{"formula": "(CH3)3CNH2 adsorbed on Ru(0001) already carrying 11.8 F adatoms per square nanometre", "case": "A = 1.02 nm²", "xc": "r2SCAN+rVV10//rev-vdW-DF2", "remark": "the same calculation in rev-vdW-DF2 missed its lab check on clean surfaces", "adsorption energy (negative if bound) [eV]": -2.04, "change in adsorption energy from the clean surface (positive if weaker) [eV]": -0.39}
{"formula": "Al(N(CH3)2)3 adsorbed on Al-terminated RuAl(100) precovered with 2.5 (Cp) per nm²", "case": "1.61 nm² cell", "xc": "RPBE//rev-vdW-DF2", "remark": "the same calculation in rev-vdW-DF2 missed its lab check on clean surfaces", "adsorption energy (negative if bound) [eV]": 2.29, "change in adsorption energy from the clean surface (positive if weaker) [eV]": 3.44}